1. tetragonal Sc4PdAg3 (space group P4/mmm): r2SCAN meta-GGA ρph(300 K) in the ab plane 20.02 μΩ-cm, phonon-limited resistivity along the c axis at 300 K 21.51 μΩ-cm, dimensionless electron–phonon coupling λel-ph 0.406, electron mean free path at 300 K 5.069 nm
2. tetragonal TaTiRu6 (space group P4/mmm): r2SCAN meta-GGA ρph(300 K) in the ab plane 22.96 μΩ-cm, phonon-limited resistivity along the c axis at 300 K 25.79 μΩ-cm, dimensionless electron–phonon coupling λel-ph 1.202, electron mean free path at 300 K 2.764 nm
3. tetragonal BaLaCu2Ge2 (space group P4mm): r2SCAN meta-GGA ρph(300 K) in the ab plane 37.60 μΩ-cm, phonon-limited resistivity along the c axis at 300 K 556.0 μΩ-cm, dimensionless electron–phonon coupling λel-ph 0.335, electron mean free path at 300 K 5.933 nm
4. MgScHf (space group P4/nmm): r2SCAN meta-GGA ρph(300 K) in the ab plane 30.28 μΩ-cm, phonon-limited resistivity along the c axis at 300 K 100.1 μΩ-cm, dimensionless electron–phonon coupling λel-ph 0.457, electron mean free path at 300 K 7.872 nm